Simulation summary

At the DFT (PBEsol) level, tetragonal Na3PaF8 (sodium octafluoroprotactinate(V)) in I4/mmm, tetragonal (+1.2% uniaxial strain along [001]) shows a lowest zone-center optical phonon frequency (negative if imaginary) of 46.23 cm⁻¹, an average ε_∞ of 2.261, an orientationally averaged refractive index in the long-wavelength limit of 1.504 and a birefringence (n_e − n_o) of -0.012.
At the PET-MAD-S 1.6 (machine-learned potential) level, orthorhombic ordered Si0.125Ge0.875 in Amm2, orthorhombic shows a lowest zone-center optical phonon frequency (negative if imaginary) of 60.92 cm⁻¹.
At the DFT (PBE) level, beta-lead(IV) oxide in P4_2/mnm, tetragonal (+1.6% uniaxial strain along [110], other dimensions held) (remark: doubtful) shows a lowest zone-center optical phonon frequency (negative if imaginary) of 46.73 cm⁻¹.
According to r2SCAN meta-GGA, cubic C (carbon) in Fd-3m, cubic (+2% biaxial strain in the (001) plane, other dimensions held) has a lowest zone-center optical phonon frequency (negative if imaginary) of 1267 cm⁻¹.
At the PET-OMAD-S (machine-learned potential) level, orthorhombic W3Nb2 in Fmmm, orthorhombic shows a lowest zone-center optical phonon frequency (negative if imaginary) of 70.24 cm⁻¹.
At the MACE-MPA-0 (machine-learned potential) level, orthorhombic MoAg in Cmmm, orthorhombic (+2.4% uniaxial strain along [100]) shows a lowest zone-center optical phonon frequency (negative if imaginary) of 88.80 cm⁻¹.
At the MACE-MPA-0 (machine-learned potential) level, tetragonal BaAl2SnO6 in I-42m, tetragonal shows a lowest zone-center optical phonon frequency (negative if imaginary) of -202.8 cm⁻¹.
According to MACE-MPA-0 (machine-learned potential), hexagonal TaSi in P6_3/mmc, hexagonal (at 4.5 GPa) has a lowest zone-center optical phonon frequency (negative if imaginary) of -27.67 cm⁻¹.
According to DFT (PBEsol), a sheet of Al4TeSe2S has a lowest zone-center optical phonon frequency (negative if imaginary) of 56.03 cm⁻¹.
At the DFT-LDA level, an isolated sheet of InI (indium(I) iodide) shows a lowest zone-center optical phonon frequency (negative if imaginary) of 27.62 cm⁻¹.
At the DFT (PBE) level, SnSiC2 in P63mc (-1.5% uniaxial strain along [0001]) shows a lowest zone-center optical phonon frequency (negative if imaginary) of 83.45 cm⁻¹ and an average ε_∞ of 8.351.
At the DFT (PBEsol) level, cubic BaB6 (barium hexaboride) in Pm-3m, cubic (+3% biaxial strain in the (111) plane) shows a lowest zone-center optical phonon frequency (negative if imaginary) of 154.7 cm⁻¹.
At the DFT (PBEsol) level, tetragonal ordered Si0.5Ge0.5 in I-4m2, tetragonal (+3% uniaxial strain along [110], other dimensions held) shows a lowest zone-center optical phonon frequency (negative if imaginary) of 80.53 cm⁻¹.
At the MACE-MPA-0 (machine-learned potential) level, orthorhombic ordered InTe0.5S0.5 in Fmmm, orthorhombic shows a lowest zone-center optical phonon frequency (negative if imaginary) of -28.89 cm⁻¹.
According to MACE-MPA-0 (machine-learned potential), LaScTaNbO8 in P2 has a lowest zone-center optical phonon frequency (negative if imaginary) of 70.65 cm⁻¹.
According to AM05, orthorhombic TiSi (titanium monosilicide) in Cmmm, orthorhombic has a lowest zone-center optical phonon frequency (negative if imaginary) of 158.7 cm⁻¹.